{"formula": "AuCo2Sn2", "sg": "No. 156", "case": "external pressure of 3 GPa", "xc": "DFT-HSE06", "density of states within about 0.2 eV of the Fermi level [states/eV per atom]": 0.295, "spin polarisation near the Fermi level [%]": -0.13, "largest spin moment on one atom [μB]": 2.103}
{"formula": "ReW2", "sg": "No. 65", "xc": "DFT-PBEsol", "density of states within about 0.2 eV of the Fermi level [states/eV per atom]": 0.716, "shear modulus (Hill average) [GPa]": 153.7, "Young's modulus (Hill average) [GPa]": 401.5, "Poisson's ratio (Hill average)": 0.306, "longitudinal speed of sound in a polycrystal [km/s]": 5.242, "transverse speed of sound in a polycrystal [km/s]": 2.772}
{"formula": "CSiY3", "sg": "No. 221", "xc": "DFT (LDA)", "density of states within about 0.2 eV of the Fermi level [states/eV per atom]": 0.392}
{"formula": "Mn2CoSn", "sg": "F-43m", "case": "+2% biaxial strain in the (111) plane", "xc": "AM05", "density of states within about 0.2 eV of the Fermi level [states/eV per atom]": 1.214, "mean Fermi velocity [10⁵ m/s]": 2.226}
{"formula": "LaTi2In3", "sg": "P4/mmm", "xc": "PBEsol+SOC", "density of states within about 0.2 eV of the Fermi level [states/eV per atom]": 1.109, "largest spin moment on one atom [μB]": 0.448, "largest orbital moment on one atom, in size [μB]": 0.006}
{"formula": "tetragonal CuO2Sr", "xc": "WC", "density of states within about 0.2 eV of the Fermi level [states/eV per atom]": 0.184, "mean Fermi velocity [10⁵ m/s]": 6.577}
{"formula": "CdCs2F6Na", "sg": "No. 225", "xc": "rSCAN", "density of states within about 0.2 eV of the Fermi level [states/eV per atom]": 0.869}
{"formula": "Hf2N4VZr", "sg": "No. 156", "xc": "r2SCAN+SOC", "density of states within about 0.2 eV of the Fermi level [states/eV per atom]": 0.475}
{"formula": "hafnium diantimonide", "sg": "No. 140", "xc": "DFT-r2SCAN", "density of states within about 0.2 eV of the Fermi level [states/eV per atom]": 0.213, "Drude plasma energy (mean over directions) [eV]": 1.521, "Drude plasma energy (in the basal plane) [eV]": 1.522, "resistivity times mean free path, ρλ (mean over directions) [10⁻¹⁶ Ω m²]": 87.47, "resistivity times mean free path, ρλ (in the basal plane) [10⁻¹⁶ Ω m²]": 86.91}
{"formula": "CN2Nb2Ti", "sg": "No. 164", "xc": "OFR2", "density of states within about 0.2 eV of the Fermi level [states/eV per atom]": 0.445}
{"formula": "Ag3B", "sg": "P6322", "case": "on the lattice of Pd3B", "xc": "DFT-PBEsol", "density of states within about 0.2 eV of the Fermi level [states/eV per atom]": 0.189}
{"formula": "SrAgIn2Ge", "sg": "I4mm", "xc": "DFT (LDA)", "density of states within about 0.2 eV of the Fermi level [states/eV per atom]": 0.242}
{"formula": "ordered MoAs0.4P0.6", "sg": "No. 187", "xc": "DFT-PBEsol", "density of states within about 0.2 eV of the Fermi level [states/eV per atom]": 0.448, "shear modulus (Hill average) [GPa]": 131.3, "Young's modulus (Hill average) [GPa]": 329.4, "elastic constant C11 [GPa]": 333.6, "elastic constant C12 [GPa]": 127.0, "elastic constant C13 [GPa]": 165.3}
{"formula": "L12 Rh3Ta", "sg": "No. 221", "case": "uniaxially strained by -1.2% along [001]", "xc": "DFT (LDA)", "density of states within about 0.2 eV of the Fermi level [states/eV per atom]": 0.508, "mean Fermi velocity [10⁵ m/s]": 5.538, "energy relative to the unstrained cell [meV/atom]": 2.347, "uniaxial stress, positive in tension [GPa]": -4.349}
{"formula": "InAl2Sn", "sg": "Fm-3m", "xc": "WC", "remark": "doubtful", "density of states within about 0.2 eV of the Fermi level [states/eV per atom]": 0.445, "mean Fermi velocity [10⁵ m/s]": 12.12}
{"formula": "ordered Sn0.5Ge0.4Si0.1", "sg": "No. 44", "case": "external pressure of 4 GPa", "xc": "DFT-PBEsol", "density of states within about 0.2 eV of the Fermi level [states/eV per atom]": 0.079}
{"formula": "Al4Ir", "sg": "No. 166", "xc": "r2SCAN+rVV10", "density of states within about 0.2 eV of the Fermi level [states/eV per atom]": 0.387}
{"formula": "Ag4Zn2InGa", "sg": "Cmmm", "xc": "DFT-HSE06", "density of states within about 0.2 eV of the Fermi level [states/eV per atom]": 0.238}
{"formula": "Ti5Ru", "sg": "Cmmm", "xc": "DFT-PBEsol", "density of states within about 0.2 eV of the Fermi level [states/eV per atom]": 1.274, "shear modulus (Hill average) [GPa]": 61.04, "Young's modulus (Hill average) [GPa]": 160.0, "Poisson's ratio (Hill average)": 0.310, "longitudinal speed of sound in a polycrystal [km/s]": 6.092, "transverse speed of sound in a polycrystal [km/s]": 3.195}
{"formula": "tricopper germanide", "sg": "No. 194", "xc": "rVV10", "density of states within about 0.2 eV of the Fermi level [states/eV per atom]": 0.264}
{"formula": "TiRh2Al", "sg": "P4/mmm", "xc": "MS-PBEl", "density of states within about 0.2 eV of the Fermi level [states/eV per atom]": 0.618, "mean Fermi velocity [10⁵ m/s]": 3.527}
{"formula": "InMgZr2", "sg": "No. 65", "xc": "revTPSS", "density of states within about 0.2 eV of the Fermi level [states/eV per atom]": 0.784, "mean Fermi velocity [10⁵ m/s]": 3.395}
{"formula": "CaGa3Zn2", "sg": "No. 191", "xc": "TM", "density of states within about 0.2 eV of the Fermi level [states/eV per atom]": 0.365}
{"formula": "AgCu2Ni", "sg": "No. 10", "xc": "DFT-r2SCAN", "density of states within about 0.2 eV of the Fermi level [states/eV per atom]": 0.508, "mean Fermi velocity [10⁵ m/s]": 5.025, "Drude plasma energy (mean over directions) [eV]": 5.873, "resistivity times mean free path, ρλ (mean over directions) [10⁻¹⁶ Ω m²]": 8.964}